Computed values

Compound, Case, Theory, Remark, Result
gas-phase oxidative addition MoCp(CO)(NO) + H2O → MoHCp(OH)(CO)(NO), -, ωB97M-V//ωB97X-D3(BJ) (ωB97X-V for some structures), this method missed its lab check on activation energies, "enthalpy of activation at 298 K (singlet pathway, from separated reactants) 8.8 kJ/mol"
amorphous SiO2 with 4.1×10¹⁴ OH/cm², "reaction O-H* + SiMe3(NC4H8) → O-SiMe2(NC4H8)* + CH4 (first ligand exchange), periodic surface cell, 1.45 nm²", r²SCAN+rVV10, one patch of a glass that a learned potential made; the reference surface relaxed to a lower form, interatomic distance of the newly created Si-O bond in the reaction product 1.70 angstrom
"PCl3 adsorbed on Ir(111), with a quarter layer of O in fcc hollows (2×2)", "coverage 0.98 per nm², intact", rev-vdW-DF2, "not checked against measurements; at best metastable, as a reacted form is lower in r2SCAN+rVV10", "E_slab+ads − E_slab − E_ads,free -1.89 eV"
self-trapped holes (a peroxide at charge +2) in amorphous In-Ga-Zn oxide (In:Ga:Zn = 5:1:6), "on atoms within a few Å of an O site at the top of the valence band, originally bonded to Ga at 1.90 Å, Zn at 1.95 Å, Zn at 2.07 Å, In at 2.33 Å", DD-PBE0, "a learned potential made the glass; not checked against measurements, and a related check on crystals missed; one site in one model", trap depth Ec − Et (0/2+) 1.71 eV; trap level Et − Ev (0/2+) 1.17 eV
gaseous B(OiPr)2, name: diisopropoxoboron, CCSD(T)//ωB97X-D3(BJ), not checked against measurements, ionisation energy (vertical) 7.48 eV; adiabatic ionization energy (AIE) 5.54 eV; VEA 0.25 eV; adiabatic electron affinity 0.57 eV; vertical electron detachment energy of the anion 0.94 eV
AlClI* → AlI* + Cl* on the Al-terminated θ-CuAl2(001) surface, -, optB88-vdW//rev-vdW-DF2, this method puts whole depositions too far uphill, ΔE of reaction with adsorbates at infinite separation 0.20 eV
gallium mononitride (GaN), "B-vacancy pair (B_Ga–Vac_Ga), charge -1, spin 1, about C1 symmetry, nucleus: Ga with 4 N at 1.93 to 2.00 Å, 2.0 Å from the atom with the most spin", r²SCAN on HSE06 geometries, -, e²qQ/h for ⁶⁹Ga 15.0 MHz; atomic spin population (Voronoi partitioning) -0.006 electrons
low-density a-InGaZnO4 (ρ = 4.75 g/cm³), "Zn atom (bonded to 4 O at 1.87 to 2.18 Å), quenched sample no. 2, free of defects", LAK on r²SCAN geometries, such values missed their lab check; a learned potential made the glass, ⁶⁷Zn quadrupolar coupling constant C_Q 31.7 MHz